Computed values

PBEsol on r²SCAN geometries run on titanium aluminum nitride TiAlN₂ (I4₁/amd), interstitial Re diffusion, an ordered alloy (remark: not checked against measurements) finished: migration barrier (in all three dimensions) = 1.43 eV, solution energy at the highest saddle (against bulk Re) = 12.45 eV
RPBE on r²SCAN geometries run on tantalum aluminum carbide Ta₂AlC (P6₃/mmc), vacancy-assisted Ca migration, starting from Ca on Al's site and a vacancy of Al, whose lowest pair has Ca moved to Ta's site (remark: not checked against measurements; an upper bound; activation energies built on it missed their lab check) finished: migration barrier (within the (001) plane) = 0.85 eV, top of the highest hop in which the guest moves (above the lowest guest-vacancy pair) = 0.64 eV
HSE06 hybrid DFT run on cassiterite (tin(IV) oxide), interstitial Au diffusion, path: the lowest for long-range travel along one line, charge +1 (remark: not checked against measurements) finished: migration barrier = 0.19 eV, migration volume (positive if pressure raises the barrier) = -2.9 Å³, slope of the migration barrier with tensile biaxial strain in the (001) plane = 76 meV/%, slope of the migration barrier with tensile strain under uniaxial stress along [100] = 16 meV/%
r2SCAN meta-GGA run on Ti2AlN (P63/mmc), Nb migration by the interstitial mechanism (remark: not checked against measurements) finished: migration barrier (within the (001) plane) = 0.66 eV, solution energy at the highest saddle (against bulk Nb) = 3.82 eV
optB86b-vdW on r²SCAN geometries run on titanium disilicide (Cmcm), Ti diffusion via vacancies, self-diffusion, axes a < c < b (remark: not checked against measurements; an upper bound; activation energies built on it missed their lab check) finished: migration barrier (within the (010) plane) = 5.35 eV, upper bound on the migration barrier (in all three dimensions) = 6.56 eV
RPBE run on diffusion of the interstitial N in bulk tetragonal MoSi2 (remark: the same calculation in r2SCAN missed its lab check) finished: migration barrier = 0.87 eV
PBEsol on r²SCAN geometries run on titanium carbosilicide (P6₃/mmc), interstitial Ta diffusion (remark: not checked against measurements) finished: migration barrier (within the (001) plane) = 0.72 eV, solution energy at the highest saddle (against bulk Ta) = 3.19 eV, energy of the true interstitial above the lowest form, where it takes a host atom's site = 0.45 eV, migration barrier as a true interstitial, never resting on a host atom's site = 0.91 eV
PBEsol on r²SCAN geometries run on W2C (P-31m), Ca migration by the vacancy mechanism, on W's site, paired with a vacancy of W (remark: not checked against measurements; activation energies built on it missed their lab check) finished: migration barrier (along [001]) = 3.67 eV, upper bound on the migration barrier (in all three dimensions) = 3.74 eV, top of the highest hop in which the guest moves (above the lowest guest-vacancy pair) = 1.79 eV
optB86b-vdW on r²SCAN geometries run on TiB2 (P6/mmm), K migration by the vacancy mechanism, on Ti's site, paired with a vacancy of Ti (remark: not checked against measurements; activation energies built on it missed their lab check) finished: migration barrier (within the (001) plane) = 5.09 eV, upper bound on the migration barrier (in all three dimensions) = 8.33 eV, top of the highest hop in which the guest moves (above the lowest guest-vacancy pair) = 1.43 eV
r2SCAN meta-GGA run on intermetallic Ni₂Al₃ (P3̄m1), vacancy-assisted Mn migration, on Ni's site, paired with a vacancy of Ni (remark: not checked against measurements; the whole cell distorts, so it may depend on the cell's size; activation energies built on it missed their lab check) finished: migration barrier (within the (001) plane) = 2.65 eV, upper bound on the migration barrier (in all three dimensions) = 2.82 eV, top of the highest hop in which the guest moves (above the lowest guest-vacancy pair) = 1.61 eV
r2SCAN meta-GGA run on diffusion of the pair of substitutional Cu and a vacancy on Ni sites in bulk CsCl-type NiAl (remark: not checked against measurements) finished: migration barrier = 2.82 eV
PBEsol on r²SCAN geometries run on Nb2N (P-31m), Ga migration by the vacancy mechanism, on Nb's site, paired with a vacancy of Nb (remark: not checked against measurements; activation energies built on it missed their lab check) finished: migration barrier (within the (001) plane) = 3.17 eV, upper bound on the migration barrier (in all three dimensions) = 3.50 eV, top of the highest hop in which the guest moves (above the lowest guest-vacancy pair) = 0.46 eV
RPBE run on diffusion of the pair of substitutional As and a vacancy on Si sites in bulk fluorite CoSi2 (remark: not checked against measurements) finished: migration barrier = 1.66 eV
RPBE run on diffusion of the interstitial H along the Σ3 (111)[1-10] symmetric tilt grain boundary in rock-salt TiN (remark: not checked against measurements) finished: migration barrier (along [1-10]) = 1.29 eV, migration barrier (along [11-2]) = 1.29 eV, migration barrier in the easiest direction minus the bulk's = 0.92 eV, migration barrier in the easiest direction minus the bulk's, plus the segregation energy = -0.34 eV
PBEsol on r²SCAN geometries run on titanium trialuminide (I4/mmm), vacancy-assisted Nb migration, starting from Nb on Al's site and a vacancy of Al, whose lowest pair has Nb moved to Ti's site (remark: not checked against measurements; activation energies built on it missed their lab check) finished: migration barrier (within the (001) plane) = 1.47 eV, upper bound on the migration barrier (in all three dimensions) = 1.98 eV, top of the highest hop in which the guest moves (above the lowest guest-vacancy pair) = 1.47 eV
optB86b-vdW on r²SCAN geometries run on intermetallic ScAl (Pm3̄m), vacancy-assisted Ag migration, on Sc's site, paired with a vacancy of Sc (remark: not checked against measurements; the whole cell distorts, so it may depend on the cell's size; an upper bound; activation energies built on it missed their lab check) finished: migration barrier (in all three dimensions) = 1.53 eV, top of the highest hop in which the guest moves (above the lowest guest-vacancy pair) = 1.45 eV
RPBE on r²SCAN geometries run on Ti2CN (I41/amd), Zn migration by the interstitial mechanism, an ordered alloy (remark: not checked against measurements) finished: migration barrier (along [100]) = 1.35 eV, migration barrier (in all three dimensions) = 1.60 eV, solution energy at the highest saddle (against bulk Zn) = 9.16 eV
optB86b-vdW on r²SCAN geometries run on iridium(IV) oxide (P4₂/mnm), vacancy-assisted Si migration, on Ir's site, paired with a vacancy of Ir (remark: not checked against measurements; activation energies built on it missed their lab check) finished: migration barrier (in all three dimensions) = 4.01 eV, top of the highest hop in which the guest moves (above the lowest guest-vacancy pair) = 2.61 eV
RPBE on r²SCAN geometries run on iridium monosilicide (Pnma), vacancy-assisted Y migration, on Ir's site, paired with a vacancy of Ir, axes b < a < c (remark: not checked against measurements; the whole cell distorts, so it may depend on the cell's size; an upper bound; activation energies built on it missed their lab check) finished: migration barrier (along [010]) = 2.22 eV, upper bound on the migration barrier (within the (001) plane) = 2.90 eV, upper bound on the migration barrier (in all three dimensions) = 3.09 eV
HSE06 hybrid DFT run on hexagonal lanthanum sesquioxide, interstitial Zr diffusion, path: the lowest for long-range travel within one plane, charge +2 (remark: not checked against measurements) finished: migration barrier = 2.07 eV
optB86b-vdW on r²SCAN geometries run on zirconium(IV) carbide (Fm3̄m), interstitial Ag diffusion (remark: not checked against measurements) finished: migration barrier (in all three dimensions) = 2.66 eV, solution energy at the highest saddle (against bulk Ag) = 9.79 eV, energy of the true interstitial above the lowest form, where it takes a host atom's site = 1.80 eV, migration barrier as a true interstitial, never resting on a host atom's site = 0.86 eV
DFT (PBEsol) run on alpha-quartz germanium(IV) oxide, vacancy-mediated C diffusion on the O sublattice, path: the lowest for long-range travel along one line, charge -2 (remark: not checked against measurements) finished: migration barrier = 2.26 eV
PBEsol on r²SCAN geometries run on IrAl (Pm-3m), Au migration by the vacancy mechanism, on Al's site, paired with a vacancy of Al (remark: not checked against measurements; activation energies built on it missed their lab check) finished: migration barrier (in all three dimensions) = 2.50 eV, top of the highest hop in which the guest moves (above the lowest guest-vacancy pair) = 2.50 eV
RPBE on r²SCAN geometries run on hafnium(IV) carbide (Fm3̄m), vacancy-assisted Re migration, on Hf's site, paired with a vacancy of Hf (remark: not checked against measurements; a lower path may be missing; activation energies built on it missed their lab check) finished: migration barrier (in all three dimensions) = 5.19 eV, top of the highest hop in which the guest moves (above the lowest guest-vacancy pair) = 5.12 eV